CCCC(CF2)O on Al/Cu-terminated θ-CuAl2(101) by rev-vdW-DF2 (remark: this method missed its lab check; the surface itself rearranges) => formation energy relative to CH4(g), H2O(g), HF(g) and H2(g) 9.29 eV
adsorbed CCCH2O on Ir(100) by r²SCAN+rVV10//rev-vdW-DF2 (remark: the same calculation in rev-vdW-DF2 missed its lab check) => formation energy w.r.t. CH4(g) + H2O(g) + H2(g) 3.59 eV
N_O defect in a-In-Zn-O (In/Zn = 5/1), at an O site originally bonded to In at 2.05 Å, In at 2.09 Å, In at 2.09 Å, Fermi level at the conduction band minimum, against ½N2 and ½O2 by DD-PBE0 (remark: a learned potential made the glass; not checked against measurements, and a related check on crystals missed; a single hole may be bound too weakly; one site in one model; may include the glass's own relaxation) => formation energy in charge state 0 4.60 eV
interstitial H in the HfSiO4/Si(001) interface region, 0.2 Å into the amorphous HfSiO4 from interface 2, the lower (001) face of Si against HfSiO4, bonded to 1 O at charge +1, bonded to 1 Si at charge -1, Fermi level at the VBM of Si, against H2 molecules by HSE06 (remark: one site in one model; not checked against measurements) => defect formation energy in charge state 0 0.64 eV, defect formation energy in charge state -1 1.35 eV